DFT results

Compound, Space group, Method, Result
Na₂ZnGaF₈, Cmmm, r²SCAN, nearest-neighbour bond length d(Ga–F) 1.82 angstrom; nearest-neighbour bond length d(Zn–F) 1.82 angstrom; nearest-neighbour bond length d(Na–F) 2.19 angstrom
ZnFe2Cl8, C2/m, HSE, computed band gap 3.41 eV
CaCN2, R-3m, r2SCAN shifted to the HSE06 gap, refractive index extrapolated to infinite wavelength 1.83; high-frequency dielectric constant ε∞ 3.36; real part of the complex refractive index at 589 nm 1.87; static electronic birefringence 0.562; refractive-index anisotropy at 589 nm 0.610; Abbe number 32
ScTi5Pd6, Immm, r²SCAN, mean Bader charge on scandium atoms 1.56 e; mean Bader charge on titanium atoms 1.24 e; mean Bader charge on palladium atoms -1.29 e
PbCrSeO6, C2, r²SCAN, lead 6s occupation number per atom 1.9; band center ε_6s − E_VBM of occupied Pb states -5.57 eV; lead 6p occupation number per atom 0.8; band center ε_6p − E_VBM of occupied Pb states -4.10 eV; chromium 3d occupation number per atom 3.9; band center ε_3d − E_VBM of occupied Cr states -2.95 eV
Ti₃Ag₂In₃, Immm, r²SCAN, formation energy from the elements -0.15 eV atom⁻¹
YSc2Mg6, P6/mmm, r²SCAN, ρλ along the worst axis 19.5 ×10⁻¹⁶ Ω m²
ordered La₃In₀.₅Ga₀.₅, P4/mmm, r²SCAN, avg. Im ε_inter for λ from 800 to 2500 nm 44
NaZnInCl6, P-31c, r2SCAN+rVV10 shifted to the HSE06 gap, optical absorption edge at 1 μm⁻¹ (direct transitions only) 5.21 eV; computed E_onset − Eg 0.12 eV; optical absorption edge at 10 μm⁻¹ (direct transitions only) 5.55 eV; optical absorption coefficient for vertical transitions at a wavelength of 589 nm 0.00 per μm; photovoltaic efficiency limit of a 0.5 μm film from direct optical transitions 0.0 %
Mn₃O₄F₂, P2₁/c, r2SCAN+U, CBM effective mass 1.90 m0
Y₃GeC, Pnma, r²SCAN, occupied C 2p band center relative to the Fermi level -2.03 eV
Ti₂VNi₂Al₅, P4/mbm, r²SCAN, formation energy from the elements -0.46 eV atom⁻¹
C₁₀H₁₂O₃, P2₁, r2SCAN+rVV10, stiffness coefficient c46 0.8 GPa
Sc₄Pt₃Sn, R-3m, r²SCAN, DOS at the Fermi level (SOC included) 0.55 per eV per atom
NpRh₃, Pm-3m, r²SCAN, average Bader volume of Np 16.6 Å³; average Bader volume of Rh 16.1 Å³
C₁₅H₁₂BrClN₂O₃, Cc, r2SCAN + spin-orbit coupling, r2SCAN-calculated gap including spin-orbit effects 2.53 eV
FrRbAs₃, Fmmm, r2SCAN+rVV10, As–As nearest-neighbor distance 2.39 angstrom; nearest-neighbour bond length d(Rb–As) 3.58 angstrom; nearest-neighbour bond length d(Fr–As) 3.82 angstrom
LiFe₃Cl₉, Cc, r2SCAN+U+rVV10, average Bader volume of Li 3.6 Å³; average Bader volume of Fe 12.0 Å³; average Bader volume of Cl 33.1 Å³
NTe₂O₇, Pnma, HSE, computed band gap in one spin channel 4.58 eV
RbAg₂YCl₆, R3, r2SCAN + spin-orbit coupling, VB spin splitting 24 meV; energy separation of the spin-split conduction bands 0.00 meV
WRh₂Zn, P4/mmm, r²SCAN, compression modulus 241 GPa
YAg₄Ga₂, Cmmm, r²SCAN, free-carrier plasma energy without interband screening 6.01 eV; minimum unscreened plasma energy over polarizations 5.46 eV; lowest plasmon frequency 10.65 eV; −ε′/ε″ (633 nm) 0.89; solar absorptance αs (opaque) 30 %; T_vis of a 10 nm film 38 %
K₅LaO₄, Immm, r²SCAN, nearest-neighbour bond length d(La–O) 2.51 angstrom; nearest-neighbour bond length d(K–O) 2.57 angstrom
Sc₃Ni₇Si₄, C2/m, r²SCAN, volume 13.2 Å³/atom